Computed values

When PuTe4Tl5 [C2/m] is calculated with r2SCAN+rVV10, the abs(m_spin) on Pu (SOC) is 4.79 μ_B.